First-principles data

Rb3NaTiO4 in P21/c, (100) surface, ending in Rb over O
functional: r2SCAN
occupied surface-state energy referenced to the valence band top: 0.10 eV
direction-averaged surface stress (tensile positive): 0.4 N/m

Ag2MgF8 in P21/c, (010) surface, ending in F over half a plane of F, AgF, half a plane of F and Mg
functional: r2SCAN
occupied surface-state energy referenced to the valence band top: 0.38 eV
direction-averaged surface stress (tensile positive): -0.2 N/m

triclinic C5H10N7NaO2 (1 0 1) surface in P-1, #2, terminated by H2O over N
functional: r2SCAN+rVV10
occupied surface-state energy referenced to the valence band top: 0.26 eV
unoccupied surface-state position below the conduction band edge: 0.10 eV
direction-averaged surface stress (tensile positive): 0.2 N/m

rhombohedral Sr3V2O8 (01-15) surface in R-3m, #166, terminated by O over 2 O
functional: r2SCAN
occupied surface-state energy referenced to the valence band top: 0.12 eV
direction-averaged surface stress (tensile positive): 0.9 N/m

Ca2SiO4 in P21/c, (001) surface, ending in O over 2 Ca
functional: r2SCAN
occupied surface-state energy referenced to the valence band top: 0.88 eV
unoccupied surface-state position below the conduction band edge: 0.70 eV
direction-averaged surface stress (tensile positive): 0.0 N/m

tetragonal LaZnSbO (1 0 2) surface in P4/nmm, #129, terminated by ZnO over Sb
functional: r2SCAN
occupied surface-state energy referenced to the valence band top: 0.27 eV
direction-averaged surface stress (tensile positive): 0.9 N/m

orthorhombic BaLaCuSe3 (1 0 1) surface in Pnma, #62, terminated by Cu over a half layer of Se and Se
functional: r2SCAN+rVV10
occupied surface-state energy referenced to the valence band top: 0.54 eV
direction-averaged surface stress (tensile positive): 0.6 N/m

delafossite SmCuO2 (01-15) surface, terminated by a half layer of Cu over SmO2
functional: r2SCAN
remark: 4f levels left out
occupied surface-state energy referenced to the valence band top: 0.12 eV
unoccupied surface-state position below the conduction band edge: 0.69 eV
direction-averaged surface stress (tensile positive): 1.0 N/m